Simulation summary

r2SCAN+rVV10 run on CsK2TaPo4 (space group I-42m) finished: electron effective mass = 0.84 m_e
DFT (r2SCAN) run on Co3InSnS2 (space group R-3m) finished: electron effective mass = 2.20 m_e
r2SCAN+rVV10 run on PrHBrCl (space group R3m) finished: electron effective mass = 1.50 m_e
DFT (r2SCAN) run on Y3InS6 (space group Cmc21) finished: electron effective mass = 1.00 m_e
r2SCAN+rVV10 run on Cs3Sc3SnS8 (space group R-3m) finished: electron effective mass = 0.35 m_e
r2SCAN+rVV10 run on K2TaCl4F2 (space group C2/m) finished: electron effective mass = 12.00 m_e
DFT (r2SCAN) run on CsHgCdF6 (space group C2/m) finished: electron effective mass = 21.00 m_e
r2SCAN+rVV10 run on BaIBr (space group Pnma) finished: electron effective mass = 0.54 m_e
DFT (r2SCAN) run on K2LiRh3F12 (space group R-3m) finished: electron effective mass = 9.00 m_e
r2SCAN+rVV10 run on PtS2O6F2 (space group P-3) finished: electron effective mass = 39.00 m_e
r2SCAN+U run on Ca2InMoO6 (space group C2/m) finished: electron effective mass = 1.10 m_e
DFT (r2SCAN) run on CaLa2BiO6 (space group R3) finished: electron effective mass = 23.00 m_e
r2SCAN+rVV10 run on C15H10BrClO2S (space group P-1) finished: electron effective mass = 4.40 m_e
r2SCAN+rVV10 run on Al4SbAs3 (space group P-43m) finished: electron effective mass = 0.23 m_e
DFT (r2SCAN) run on PdV3O9 (space group C2/c) finished: electron effective mass = 1.50 m_e
DFT (r2SCAN) run on TlAcTeO6 (space group P-31c) finished: electron effective mass = 0.43 m_e